First-principles data

crystal, system, theory, remark, result
Me-amd* + CH3OH* → HMe-amd* + CH3O* on the Ru(10-15) surface, "HMe-amd: N,N'-dimethylacetamidine, Me-amd: N,N'-dimethylacetamidinate", harmonic transition-state theory on rev-vdW-DF2, "this method missed its lab check on barriers; no saddle, as the path falls straight to the products", "log10 of the forward rate coefficient in s⁻¹ per surface site at 200 °C, for unit coverages of the reactants 8.8; log10 of the forward rate coefficient in s⁻¹ per surface site at 300 °C, for unit coverages of the reactants 9.3; log10 of the forward rate coefficient in s⁻¹ per surface site at 400 °C, for unit coverages of the reactants 9.7; log₁₀(k_−1/s⁻¹), reverse step, per site with θ = 1 for each reacting adsorbate, T = 300 °C 7.4"
reaction RhCl(CO)2* + Si* → Rh(CO)2* + SiCl* on the Rh(111) surface, -, harmonic transition-state theory on RPBE//rev-vdW-DF2, -, "log10 of the forward rate coefficient in s⁻¹ per surface site at 200 °C, for unit coverages of the reactants 9.3; log10 of the forward rate coefficient in s⁻¹ per surface site at 300 °C, for unit coverages of the reactants 9.9; log10 of the forward rate coefficient in s⁻¹ per surface site at 400 °C, for unit coverages of the reactants 10.3; log₁₀(k_−1/s⁻¹), reverse step, per site with θ = 1 for each reacting adsorbate, T = 300 °C 5.0"
CH3C* dissociation into CH3* and C* on Mo(111), -, harmonic transition-state theory on r²SCAN+rVV10//rev-vdW-DF2, the same calculation in rev-vdW-DF2 missed its lab check on barriers, "log10 of the rate constant of the forward reaction in s⁻¹ at 200 °C 2.1; log10 of the rate constant of the forward reaction in s⁻¹ at 300 °C 4.1; log10 of the rate constant of the forward reaction in s⁻¹ at 400 °C 5.5; log₁₀(k_−1/s⁻¹), reverse step, per site with θ = 1 for each reacting adsorbate, T = 300 °C 2.9"
the reaction IrF6* → IrF5* + F* on Ir(111) precovered with 5.8 NH per nm², 1.03 nm² cell, harmonic transition-state theory on RPBE//rev-vdW-DF2, "the layer rearranges into a higher form than its reference, and a lower one may exist; may be too fast, as any rise to the separated fragments isn't counted", "log10 of the rate constant of the forward reaction in s⁻¹ at 200 °C 4.3; log10 of the rate constant of the forward reaction in s⁻¹ at 300 °C 5.7; log10 of the rate constant of the forward reaction in s⁻¹ at 400 °C 6.7; log10(reaction probability per collision from the gas) at 300 °C, site blocking by the layer ignored 0.0"